Simulation summary

compound, symmetry, functional, result, measured
TeO2, P42/mnm, PBEsol+D3(BJ), Hill-averaged shear modulus G_H 48.39 GPa; aggregate Young's modulus Y (VRH) 132.3 GPa; C11 185.9 GPa; C12 152.4 GPa; C13 141.5 GPa; C33 268.3 GPa, "TeO2 (P41212): Young's modulus = 45 GPa; TeO2 (paratellurite, P41212): shear modulus = 19 GPa (298 K, isotropic average)"
Al2NbTi3C2, P-6m2, SevenNet-l3i5 (machine-learned potential), heat of formation -0.7 eV atom⁻¹, -